{"compound": "Ca5VN5 (calcium vanadium nitride)", "space_group": "Pbcm", "method": "HSE06, without spin-orbit coupling", "theoretical band gap in the photodiode [eV]": 2.79}
{"compound": "K5Te3 (potassium telluride)", "space_group": "I4/m", "method": "HSE06, with r2SCAN's spin-orbit correction", "theoretical band gap in the photodiode [eV]": 0.80}
{"compound": "AuAlS2", "space_group": "R-3m", "method": "HSE06, with r2SCAN's spin-orbit correction", "theoretical band gap in the photodiode [eV]": 2.43}
{"compound": "PbBiO2Br", "space_group": "I4mm", "method": "HSE06, with r2SCAN's spin-orbit correction", "theoretical band gap in the photodiode [eV]": 2.39}
{"compound": "perovskite NaSbO3", "space_group": "Pnma", "method": "HSE06, with r2SCAN's spin-orbit correction", "theoretical band gap in the photodiode [eV]": 3.03}
{"compound": "Mg4ZnO5 (magnesium zinc oxide)", "space_group": "C2/m", "method": "HSE06, without spin-orbit coupling", "theoretical band gap in the photodiode [eV]": 5.40}
{"compound": "Ba2CuO2Cl", "space_group": "R-3m", "method": "HSE06, with r2SCAN's spin-orbit correction", "theoretical band gap in the photodiode [eV]": 3.94}
{"compound": "PbSe3 (lead selenide)", "space_group": "P21/m", "method": "HSE06, with r2SCAN's spin-orbit correction", "theoretical band gap in the photodiode [eV]": 0.42}
{"compound": "Ag4Bi2O5 (silver bismuth oxide)", "space_group": "Pnna", "method": "HSE06, with r2SCAN's spin-orbit correction", "theoretical band gap in the photodiode [eV]": 2.75}
{"compound": "SnS2", "space_group": "I-42d", "method": "HSE06, with r2SCAN's spin-orbit correction", "theoretical band gap in the photodiode [eV]": 2.97}
{"compound": "FePS", "space_group": "P21/c", "system": "wavelength: 850, thickness: 800, diameter: 10, bias: 2.8, gap: HSE06, bands: semilocal", "method": "HSE06, without spin-orbit coupling", "theoretical band gap in the photodiode [eV]": 1.19}
{"compound": "Tl2CeSe3 (thallium cerium selenide)", "space_group": "P21/m", "method": "HSE06, with r2SCAN's spin-orbit correction", "theoretical band gap in the photodiode [eV]": 0.93}
{"compound": "HgAu3I3 (mercury gold iodide)", "space_group": "C2/m", "method": "HSE06, with r2SCAN's spin-orbit correction", "theoretical band gap in the photodiode [eV]": 0.87}
{"compound": "Cd2Sn3O8 (cadmium tin oxide)", "space_group": "C2/m", "system": "wavelength: 332, thickness: 2000, diameter: 80, bias: 5, gap: HSE06, bands: semilocal", "method": "HSE06, with r2SCAN's spin-orbit correction", "theoretical band gap in the photodiode [eV]": 2.91}
{"compound": "cubic MgO2", "method": "HSE06, without spin-orbit coupling", "theoretical band gap in the photodiode [eV]": 6.35}
{"compound": "Cd2ZnS3 (cadmium zinc sulfide)", "space_group": "Imm2", "method": "HSE06, with r2SCAN's spin-orbit correction", "theoretical band gap in the photodiode [eV]": 2.40}
{"compound": "SbSeI", "space_group": "Pnma", "method": "HSE06, with r2SCAN's spin-orbit correction", "theoretical band gap in the photodiode [eV]": 1.80}
{"compound": "Sm2Ge2O7", "space_group": "C2/m", "method": "HSE06, without spin-orbit coupling", "remark": "4f levels left out", "theoretical band gap in the photodiode [eV]": 5.73}
{"compound": "Ag2InGaTe2Se2", "space_group": "C2", "method": "HSE06, with r2SCAN's spin-orbit correction", "theoretical band gap in the photodiode [eV]": 1.01}
{"compound": "barium tetragermanate-type BaSi4O9", "space_group": "P321", "method": "HSE06, with r2SCAN's spin-orbit correction", "theoretical band gap in the photodiode [eV]": 6.46}
{"compound": "SrCaYBiO6", "space_group": "P-1", "method": "HSE06, with r2SCAN's spin-orbit correction", "theoretical band gap in the photodiode [eV]": 3.85}
{"compound": "HgIn2S4", "space_group": "Fd-3m", "method": "HSE06, with r2SCAN's spin-orbit correction", "theoretical band gap in the photodiode [eV]": 1.50}
{"compound": "Bi3O2S3", "space_group": "C2/m", "system": "wavelength: 980, thickness: 1500, diameter: 20, bias: 2, gap: HSE06, bands: hse06", "method": "HSE06, with r2SCAN's spin-orbit correction", "theoretical band gap in the photodiode [eV]": 0.48}
{"compound": "Pb2Y2O7 (lead yttrium oxide)", "space_group": "Fd-3m", "method": "HSE06, with r2SCAN's spin-orbit correction", "theoretical band gap in the photodiode [eV]": 2.29}
{"compound": "CuZn2InSe4 (copper zinc indium selenide)", "space_group": "I-42m", "method": "HSE06, with r2SCAN's spin-orbit correction", "theoretical band gap in the photodiode [eV]": 1.38}
{"compound": "BiSc3S6", "space_group": "P21/m", "method": "HSE06, with r2SCAN's spin-orbit correction", "theoretical band gap in the photodiode [eV]": 2.17}
{"compound": "ScSbS3", "space_group": "P21/m", "method": "HSE06, with r2SCAN's spin-orbit correction", "theoretical band gap in the photodiode [eV]": 1.31}
{"compound": "defect chalcopyrite HgIn2Te4", "space_group": "I-4", "system": "wavelength: 670, thickness: 2500, diameter: 30, bias: 5, gap: HSE06, bands: semilocal, electron mobility: 350, hole mobility: 50, permittivity: 12.3, shift: 0.4", "method": "HSE06, with r2SCAN's spin-orbit correction and a shift set by hand", "remark": "with an input set by hand", "theoretical band gap in the photodiode [eV]": 1.44}
{"compound": "AgCd2BO4", "space_group": "I-42m", "system": "wavelength: 355, thickness: 2000, diameter: 50, bias: 3, gap: HSE06, bands: semilocal, electron mobility: 174", "method": "HSE06, with r2SCAN's spin-orbit correction", "remark": "with an input set by hand", "theoretical band gap in the photodiode [eV]": 1.38}